| Formula | Space group | System | Theory | Remark | Result |
|---|---|---|---|---|---|
| Ta5B2Si | Fmmm | Ge substituting for Si, 1 in 4 | r2SCAN+D3(BJ)-ATM+SOC | - | substitutional energy 0.65 eV |
| In2Si2P3Br3 | - | Cd substituting for In in a sheet, 16.7% Cd | DFT (PBEsol) | doubtful | WF 5.79 eV |
| ordered In<sub>0.5</sub>Ga<sub>0.5</sub>P<sub>0.75</sub>As<sub>0.25</sub> | Fmm2 | neutral arsenic interstitial (As<sub>i</sub>), 32-atom supercell, referenced to the pure elements | r2SCAN meta-GGA | - | E<sub>form</sub> 3.03 eV |
| Mg<sub>4</sub>Pd<sub>5</sub>Sn<sub>6</sub> | Cm | substitutional silver impurity at the magnesium site (Ag<sub>Mg</sub>) (site 3 of 4), substituted fraction x = 1/12 | r2SCAN meta-GGA | - | lattice parameter a 7.733 Å; unit-cell parameter b 4.474 Å; c 18.50 Å; average nearest-neighbor distance at the 4-coordinate dopant site 2.766 Å; atomic volume change ΔΩ/Ω<sub>0</sub> -0.122 % |
| CaInZn | P-62m | - | MACE-MPA-0 (machine-learned potential) | - | arithmetic mean of the Voigt and Reuss shear moduli 20.12 GPa; Hill Young's modulus E<sub>H</sub> 50.86 GPa; C<sub>11</sub> 58.21 GPa; C<sub>12</sub> 23.71 GPa; C<sub>13</sub> 26.50 GPa; C<sub>33</sub> 53.41 GPa |
| Mo<sub>2</sub>Ta | P4/mmm | - | EAM (force field) | - | compression modulus 235 GPa |
| Nb<sub>3</sub>S<sub>4</sub> | P6<sub>3</sub>/m | substitutional tellurium impurity at the sulfur site (Te<sub>S</sub>) (6-fold site), substituted fraction x = 1/16 | r2SCAN+D3(BJ)-ATM | - | substitutional energy 2.72 eV |
| BaCaZn | P4/mmm | (110) surface, 10.9 Å film | HSE06 hybrid DFT | - | theoretical band gap 0.00 eV |